Calculated properties

PBE run on Cd2ZnSeTe2 (space group No. 44), +2% biaxial strain in the (100) plane finished: strain energy per atom = 5.582 meV atom⁻¹, mean in-plane stress σ∥ (positive = tensile) = 1.401 GPa